First-principles data

At the DFT-r2SCAN level, intermetallic NbCo₅Ga₄ (P4/mmm, #123) shows a shortest Co–Ga bond length of 2.47 Å and a shortest Nb–Co bond length of 2.66 Å.
At the DFT-r2SCAN level, La₃CuO₂Se₃ (Pnma, #62) shows a shortest La–O bond length of 2.32 Å and a shortest Cu–Se bond length of 2.41 Å.
According to DFT-r2SCAN, Ca2Pd2Zn (C2/c) has a shortest Pd–Zn bond length of 2.56 Å and a shortest Ca–Pd bond length of 3.00 Å.
At the DFT-r2SCAN level, intermetallic Y₈RuCu₂ (C2/m, #12) shows a shortest Y–Cu bond length of 2.73 Å and a shortest Y–Ru bond length of 2.87 Å.
At the r2SCAN+rVV10 level, the lanthanum aluminum telluride LaAlTe₃ (Pnma, #62) shows a shortest Al–Te bond length of 2.75 Å and a shortest La–Te bond length of 3.21 Å.
At the DFT-r2SCAN level, intermetallic Na₄HgTl₃ (P-4m2, #115) shows a shortest Na–Hg bond length of 3.17 Å, a shortest Na–Na bond length of 3.17 Å, a shortest Na–Tl bond length of 3.19 Å and a shortest Tl–Tl bond length of 3.23 Å.
According to DFT-r2SCAN, the lithium yttrium platinum germanide LiYPtGe (F-43m, #216) has a shortest Li–Ge bond length of 2.82 Å, a shortest Li–Y bond length of 2.82 Å and a shortest Y–Pt bond length of 2.82 Å.
According to DFT-r2SCAN, intermetallic Hf₂Rh₃Al₉ (C2/c, #15) has a shortest Rh–Al bond length of 2.46 Å and a shortest Hf–Al bond length of 2.91 Å.
At the r2SCAN+rVV10 level, the lithium thallium mercury fluoride LiTlHgF₄ (P2₁/m, #11) shows a shortest Li–F bond length of 1.81 Å, a shortest Hg–F bond length of 2.26 Å and a shortest Tl–F bond length of 2.51 Å.
At the DFT-r2SCAN level, the gadolinium magnesium aluminum sulfide Gd₃MgAlS₇ (P6₃, #173) shows a shortest Al–S bond length of 2.23 Å, a shortest Mg–S bond length of 2.53 Å and a shortest Gd–S bond length of 2.78 Å.
According to r2SCAN+rVV10, Cd(SH)₂ (P-1, #2) has a shortest H–S bond length of 1.35 Å and a shortest Cd–S bond length of 2.53 Å.
At the DFT-r2SCAN level, the scandium cobalt boride ScCoB₄ (Pbam, #55) shows a shortest B–B bond length of 1.68 Å, a shortest Co–B bond length of 2.12 Å and a shortest Sc–B bond length of 2.46 Å.
According to DFT-r2SCAN, intermetallic Sc₄CoNi (C2/c, #15) has a shortest Sc–Co bond length of 2.58 Å and a shortest Sc–Ni bond length of 2.63 Å.
At the r2SCAN+U+rVV10 level, CrH₂Cl₆ (C2/c, #15) shows a shortest H–Cl bond length of 1.30 Å and a shortest Cr–Cl bond length of 2.17 Å.
At the DFT-r2SCAN level, intermetallic CaSc₃Ni₈ (R3m, #160) shows a shortest Ni–Ni bond length of 2.41 Å, a shortest Sc–Ni bond length of 2.80 Å and a shortest Ca–Ni bond length of 2.86 Å.
According to DFT-r2SCAN, W-phase YMgZn₂ has a shortest Mg–Zn bond length of 2.94 Å and a shortest Y–Zn bond length of 2.94 Å.
According to DFT-r2SCAN, PaP₂O₇ (P2₁2₁2₁, #19) has a shortest P–O bond length of 1.51 Å and a shortest Pa–O bond length of 2.25 Å.
At the DFT-r2SCAN level, intermetallic Ta₃Nb₄W₄ (C2/m, #12) shows a shortest Nb–W bond length of 2.75 Å, a shortest Ta–W bond length of 2.78 Å and a shortest Ta–Ta bond length of 2.82 Å.
According to DFT-r2SCAN, BaNi2Ga9 (P6/mmm) has a shortest Ni–Ga bond length of 2.28 Å and a shortest Ba–Ga bond length of 3.51 Å.
According to DFT-r2SCAN, HfRhSn (P-62c) has a shortest Rh–Sn bond length of 2.68 Å and a shortest Hf–Rh bond length of 2.81 Å.
At the DFT-r2SCAN level, La2Pd2Sn (Immm) shows a shortest Pd–Pd bond length of 2.73 Å, a shortest Pd–Sn bond length of 2.88 Å and a shortest La–Pd bond length of 3.02 Å.
At the r2SCAN+rVV10 level, Tl₃AsSeS₃ (P6₃, #173) shows a shortest As–S bond length of 2.17 Å, a shortest As–Se bond length of 2.33 Å and a shortest Tl–S bond length of 3.01 Å.
According to DFT-r2SCAN, Zr6CuZn (Pm-3) has a shortest Zr–Zr bond length of 2.71 Å, a shortest Zr–Cu bond length of 3.05 Å and a shortest Zr–Zn bond length of 3.06 Å.
According to DFT-r2SCAN, the strontium calcium palladium arsenide Sr₂CaPd₃As₄ (P-4m2, #115) has a shortest Pd–As bond length of 2.53 Å, a shortest Ca–As bond length of 2.83 Å and a shortest Sr–As bond length of 3.36 Å.
According to DFT-r2SCAN, Ba3RhIn (C2/m) has a shortest In–In bond length of 2.85 Å and a shortest Ba–Rh bond length of 2.96 Å.
At the DFT-r2SCAN level, Hf6InSb2 (P-62m) shows a shortest Hf–In bond length of 2.77 Å and a shortest Hf–Sb bond length of 2.88 Å.
According to DFT-r2SCAN, Ca3Y3Pt4 (Amm2) has a shortest Y–Pt bond length of 2.96 Å, a shortest Ca–Pt bond length of 2.98 Å and a shortest Pt–Pt bond length of 2.98 Å.
At the DFT-r2SCAN level, Pd12AuB4 (Im-3) shows a shortest Pd–B bond length of 2.10 Å and a shortest Pd–Au bond length of 2.85 Å.
According to DFT-r2SCAN, NaCu₂AsSe₄ (I-42m, #121) has a shortest As–Se bond length of 2.38 Å, a shortest Cu–Se bond length of 2.43 Å and a shortest Na–Se bond length of 2.82 Å.
At the DFT-r2SCAN level, ScGeTaO6 (P42nm) shows a shortest Ge–O bond length of 1.89 Å, a shortest Ta–O bond length of 1.95 Å and a shortest Sc–O bond length of 2.08 Å.
At the DFT-r2SCAN level, intermetallic Ca₂Ag₇In₁₂ (P-6, #174) shows a shortest Ag–In bond length of 2.75 Å and a shortest Ca–Ag bond length of 3.30 Å.
At the DFT-r2SCAN level, the lanthanum silicide La₆Si₁₁ (P2₁/c, #14) shows a shortest Si–Si bond length of 2.35 Å and a shortest La–Si bond length of 3.10 Å.